Simulation summary

* β-phase Ga₂O₃(010) surface after hydroxylation, with areal densities of 5.8 nm⁻² for terminal OH and 5.8 nm⁻² for bridging OH, reaction O-GaMe2* + H2O2 → O-GaMe(OMe)* + H2O (oxidant's insertion; following O-H* + GaMe3 → O-GaMe2* + CH4; the grafted Ga is bonded to one O and one OH of the surface), 1.37 nm² supercell: RPBE//r2SCAN+rVV10 (remark: not checked against measurements) E_ads before reaction (negative = bound) -0.16 eV, reaction energy ΔE, separated reactants → separated products -3.43 eV, reaction energy at the most stable site found, from separated reactants to separated products -3.57 eV, reaction energy from separated reactants to adsorbed products, before desorption -3.46 eV, E_des of the gaseous product 0.03 eV
* amorphous Si3N4 with 4.3 NH2 and 4.3 NH per nm², etch step (*N)SiF3 + HF(g) → *NH + SiF4(g) (HF breaking the last Si-N back bond, with a neighbouring group of the surface as the proton's relay; once the site has reacted with 2 HF), at the Si that starts bonded to F at 1.57, F at 1.58, F at 1.59 and N at 1.68 Å, whose 1.68 Å bond breaks, 1.16 nm² cell: HSE06-D3(BJ)//r2SCAN+rVV10 (remark: its edge-sharing tetrahedra may be unusually reactive; one patch of a glass that a learned potential made; one site of one small amorphous model; the reference surface relaxed to a lower form; the surface is metastable, as it has a lower form) theoretical band gap Eg of the thin slab after reaction (surface states included, any gas-phase product removed) 4.48 eV, slab HOMO energy vs. vacuum after reaction, with any gas-phase product removed -5.31 eV, lowest unoccupied eigenvalue of the reacted slab, referenced to the vacuum level, with no gas-phase products present -0.82 eV
* C (Fd-3m), Ir on C's site, net spin 0 μB at charge +1 and 1 μB at charge 0: HSE06 (remark: such values missed their lab check) PL FWHM (0 K, electron capture, initial charge +1) 0.20 eV, photoluminescence linewidth at 0 K for recombination of a valence-band hole with the defect in charge state 0 0.23 eV
* the reaction Ru(C6H6)(chd)* → Ru(cyclo[CH2CHCHCHCHCH])(C6H6)* + H* on Al-terminated RuAl(100) precovered with 22.3 Ru per nm², 1.61 nm² cell, chd: 1,3-cyclohexadiene: optB88-vdW//rev-vdW-DF2 (remark: the same calculation in rev-vdW-DF2 missed its lab check on clean surfaces' barriers; the barrier may be far too high, as the path may not begin at the reactant's lowest pose; the saddle has no imaginary mode on a rigid slab; the program warned about an electronic state; the search may have missed a lower arrangement of the layer; DFT didn't follow the whole path; it binds differently on the clean surface) difference in gas-referenced transition-state energy between the covered and clean surfaces (covered − clean) -5.25 eV
* Ni-doped Σ13 (431)[1̄11] symmetric tilt grain boundary of bcc Mo, dopant on Mo site, 0.99 dopant atoms/nm²: PBEsol + Landauer transport (remark: the same calculation in r2SCAN missed its lab check on pure metals' clean boundaries; may not be converged) segregation-induced change in GB specific resistance 0.051 fΩ m², ASR (area-specific resistance) 0.822 fΩ m², ⟨R⟩, average electron reflection probability 50.2 %, G/A (Landauer) 0.6112 ×10¹⁵ S/m²
* aqueous cleavage of the Si-O bond of Si(OH)3-OAl(OH)3⁻ (a cluster model of a silicate of Al) by HF with H3O⁺, 3 extra explicit H2O, [preassociated etchant] = 1 M, associative alternative to the lowest-energy path found: ωB97M-V/SMD//B3LYP-D4 (remark: this method missed its lab check; the metal has fewer neighbors than in many solids, so may react far more easily than its film; the metal may hold too few waters; forms with a further bridge, which can be much lower, were left out) Δ‡G at 25 °C (greatest increase from the reactants or any preceding local minimum) 56.8 kJ/mol
* gas-phase reaction Hf(CH3O)3Cp + SiH(OSiH3)3 → Hf(Si(OSiH3)3)(CH3O)3 + CpH, second reactant: a molecular model of a hydride; surface modeled: silica: PBE0-D3(BJ)//ωB97X-D3(BJ) (remark: not checked against measurements) reaction enthalpy ΔHr (298 K) 168.2 kJ/mol
* crystalline GaAlAs₂ (P-4m2) with 6.8×10²⁰ cm⁻³ of S impurities at 3.12% As-site occupancy, chemically ordered alloy, periodic neutral impurities, r2SCAN lattice of the undoped host, spin-orbit coupling neglected: LAK on r2SCAN geometries (remark: not checked against measurements) valence-band shift ΔEv relative to the undoped crystal, aligned at the host cores -0.072 eV, spectral weight retained by the valence band edge 97 %, sulfur character of the valence band edge 1.1 %, CBM shift upon doping, with host-core alignment -0.084 eV, Bloch character retained by the conduction band edge 95 %, S character of the CBM 2.5 %
* a free-standing (111) film of 6 cation layers cut from polar orthorhombic (Pca21) HfO2, polar axis c, with 1 × (OH⁻ added on the positive face and H⁺ added on the negative face), doped with 2 Al for Hf and 1 O vacancy per 45 Å² cell, dopants in the middle layers: LDA on r2SCAN+rVV10 geometries (remark: not checked against measurements; the doped film is only metastable) reaction energy for Al doping from corundum with monoclinic HfO₂ as the by-product 1.402 eV per Al
* Mo_6 supported on non-terminated Si(100) with a p(2×2) buckled-dimer structure, lowest-energy structure found, unreacted with the surface: r2SCAN+rVV10 (remark: this method missed its lab check; may include a change of the surface itself; an atom lies within the surface; rests on an intact structure that is metastable against reacting with the surface; the heaped form may be barely stable, or a saddle) energy per atom above the bulk-metal reference 1.26 eV, binding energy per atom relative to free atoms (positive = bound) 4.73 eV, energy to split into supported clusters of 4 and 2 atoms 0.33 eV, energy to split into supported clusters of 3 and 3 atoms 1.29 eV
* amorphous In-Ga-Zn-O (In:Ga:Zn = 1:4:1), O atom (neighbours Ga at 1.85 Å (which has 4 O), Ga at 1.85 Å (4 O), Ga at 1.92 Å (5 O)), defect-free quenched configuration #1, spectral broadening 1 eV, measured ZnO peak used as the energy calibration standard: LAK with a full core hole on r2SCAN geometries (remark: not checked against measurements; a learned potential made the glass) height of the only peak in the O K-edge absorption cross-section 1.21 Mb
* gaseous MoMe(CO)3, name: tricarbonyl(methyl)molybdenum: G0W0@ωB97X-D3(BJ)//ωB97X-D3(BJ) (remark: not checked against measurements) IE of occupied level 1, numbered from the top with degenerate levels merged 7.8 eV, IE of occupied level 2, numbered from the top with degenerate levels merged 8.2 eV, IE of occupied level 3, numbered from the top with degenerate levels merged 8.4 eV, IE of occupied level 4, numbered from the top with degenerate levels merged 10.1 eV, IE of occupied level 5, numbered from the top with degenerate levels merged 10.8 eV, IE of occupied level 6, numbered from the top with degenerate levels merged 14.1 eV
* w-aluminum nitride, C–C complex (C(N)–C(N)), minimum-energy configuration at every charge state: HSE06 (remark: not checked against measurements) trace of the relaxation volume tensor for q = -1, EF at the VBM 7.8 Å^3, relaxation volume of the defect with charge -1, electron chemical potential at the CBM 0.8 Å^3, strain derivative of the defect formation energy, dE_f/dε, for biaxial tension in the (001) plane, q = -1, EF at the VBM -316 meV/%, strain sensitivity of the defect formation energy under [100] uniaxial tensile stress, signed minimum over orientations (q = -1, Fermi level at VBM) -119 meV/%, upper limit over orientations of the formation energy vs. tensile strain slope, uniaxial stress along [100], charge -1, Fermi energy at the valence band edge -109 meV/%
* tetragonal TiAl (titanium aluminide) (P4/mmm), unsupported nanowire of diameter 1.71 nm with its axis along [110], made, 4-atom-cell indexing, 40-atom period of composition Al₂₀Ti₂₀, T = 300 K, transport along the wire axis, atomic-sphere projection: r2SCAN (remark: magnetic here, unlike the bulk, perhaps spuriously) ballistic conductance fraction at undercoordinated sites 50.0 %
* chlorinated monoclinic HfO2(-111), with 2.3 terminal Cl and 6.9 bridging Cl per nm², recoil ejection of HfCl from the surface, kick along the outward normal to the group HfCl as a whole, which has 5 Hf-O and 1 Hf-Cl bonds to the surface and whose Hf lies 2.30 Å below the highest atom, 1.31 nm² cell at 0 K, one trajectory after a recoil of 22.82 eV: r2SCAN molecular dynamics ejection angle from the surface normal as the HfClO₂ clears the surface 27 degrees, in-plane COM kinetic energy of the outgoing HfClO₂ as it escapes the surface 0.34 eV, rotational and vibrational kinetic energy of HfClO₂ on leaving the surface 0.55 eV, kinetic energy in the slab upon escape of the HfClO₂ species 4.89 eV, maximum displacement magnitude among slab atoms when the HfClO₂ has just cleared the surface 1.28 angstrom
* As diffusion along the coincidence interface of Rh(111) with Al-terminated α-Al2O3(0001), matched at 3:1 surface cells, rotated by 30°, Al2O3 strained by -2.2% and -2.2%: r2SCAN (remark: this method missed its lab check; an idealized interface; the cell's two interfaces act on each other across the thin layer) energy of the segregated solute minus that at its most stable site in bulk Rh -0.55 eV
* aqueous oxidation of a corner SiH-Si linkage in an H-terminated 10-atom Si cluster that represents the (111) surface, by H₂O₂ in the presence of HCl, concerted oxidation pathway, 3 extra explicit waters, 1 mol L⁻¹ pre-associated etchant: LC-ωPBE-D3(BJ)/SMD//B3LYP-D4 (remark: this method missed its lab check) Δ‡G at 25 °C (greatest increase from the reactants or any preceding local minimum) 149.9 kJ/mol, log10 of the pseudo-first-order Eyring rate constant per bond in s⁻¹ at 25 °C and 1 mol/L preassociated etchant -13.5
* reaction [Bi(C₂H₅O₇P₂)(H₂O)₄] + H₂O ⇌ [Bi(C₂H₅O₇P₂)(OH)(H₂O)₄]⁻ + H⁺ in aqueous solution, ligand, in any protonation state: 1-hydroxyethane-1,1-diphosphonate: r2SCAN-D4/SMD//B3LYP-D4 with 12 explicit outer waters (remark: the same calculation in ωB97M-V/SMD missed its lab check; the method's mean absolute error on like measurements is 2.6 log units) pK_a at 25 °C 4.5
* Sn diffusion along the coincidence interface of Cu(111) with C-terminated 3C-SiC(-1-1-1), matched at 13:9 surface cells, rotated by 13.9°, SiC strained by -1.4% and -1.4%: RPBE (remark: the same calculation in r2SCAN missed its lab check; an idealized interface) Sn–V pair migration energy along [1̄01] (Cu sites) 1.15 eV, Sn–V pair migration energy along [12̄1] (Cu sites) 1.15 eV
* the gas-phase protolysis Sn(CH3)4 + HI → Sn(CH3)3I + CH4: CCSD(T)//ωB97X-D3(BJ) reaction enthalpy ΔHr (298 K) -143.5 kJ/mol
* an O vacancy with added H near the interface of amorphous ZrO2 on amorphous Al2O3, 0.1 Å into the amorphous Al2O3 from interface 1: HSE06 (remark: one site in one model; includes a wider rearrangement of the stack; a lower structure may be missing; the passivant doesn't stay bonded at the defect; its depth differs with its charge; not checked against measurements) defect passivation energy, H₂ molecule reference, mid-gap Fermi level of amorphous ZrO₂ (negative = energy released) -0.83 eV
* α-quartz germanium dioxide, Hf–P complex (Hf(Ge)–P(Ge)), charge 0, spin 1/2, about C1 symmetry, nucleus: Ge with 4 O at 1.73 to 1.75 Å, 3.2 Å from the atom with the most spin: HSE06 (remark: this charge is never the stable one; the isotropic part lacks core polarization) ⁷³Ge hyperfine principal value A1 (ordered by increasing magnitude) -31.1 MHz, ⁷³Ge principal hyperfine coupling constant of intermediate magnitude -31.1 MHz, largest-magnitude principal value of the ⁷³Ge hyperfine tensor -34.5 MHz
* zinc-blende aluminum arsenide, Mn incorporated on the Al sublattice (Mn(Al)), minimum-energy configuration at every charge state: r2SCAN (remark: not checked against measurements) algebraically smallest eigenvalue of Pij, the elastic dipole tensor, in the +1 charge state with EF at the valence-band edge (positive if the crystal expands) -1.1 eV, median eigenvalue of Pij for q = +1 and EF = Ev (positive = lattice expansion) -1.1 eV, P1 in the +1 charge state for EF = Ev (elastic dipole principal values ordered P1 ≥ P2 ≥ P3, positive for dilatation of the crystal) 3.7 eV
* trigonal W₂C (ditungsten carbide) (P3̄1m), N interstitial defect (Nᵢ), most stable site, N replaces C and kicks it off its lattice site, N bonded to 6 W, displaced C off-lattice: r2SCAN smallest ħω of the three localized N modes in a rigid host lattice 56 meV, second-lowest of the three local vibrational mode energies of N (host atoms fixed) 67 meV, ħω_max of the three N modes (fixed host) 74 meV